We ran PBE+D3(BJ) on TiMo$_2$PtS$_8$ (space group No. 156) ((0001) biaxial strain, ε = +2%) and found that its volume per atom is 18.2 A^3/atom. We ran Stillinger-Weber (force field) on Zn4TeSSe2 (space group P3m1) and found that its volume per atom is 23.7 A^3/atom. We ran SevenNet-l3i5+D3(BJ) (machine-learned potential) on CuGaBr4 (space group C2/m) (+1% uniaxial strain along [010]) and found that its volume per atom is 24.9 A^3/atom. When cubic BaCl$_2$ (space group No. 225) is calculated with GW (G0W0 from PBE), the theoretical band gap E$_g$ is 7.68 eV.